Calculated properties

With rev-vdW-DF2, we obtain for CO on Ir(211) with 5.5 preadsorbed O atoms per nm² (1.09 nm² of surface per periodic cell) a shortest C–Ir bond length between adsorbate and surface of 1.86 Å and a C-O bond length of the adsorbed species of 1.15 Å.